Calculations on Pd7Ca (Fm-3m) with SevenNet-l3i5 (machine-learned potential) yield a formation energy of -0.26 eV/atom. Calculations on SrMgO2 (P4/nmm) (on the lattice of BaMgO2) with r2SCAN meta-GGA yield a mean distance to the nearest neighbour of 2.175 Å and a mean distance from the Sr site to its 14 nearest neighbours of 3.110 Å.